Simulation summary

formula; symmetry; case; method; nearest-neighbor Au-Ge distance (charge state -1) [angstrom]
α-germanium monotelluride; R3m; gold at an interstitial site (Au_i); DD-RSH-CAM; 2.46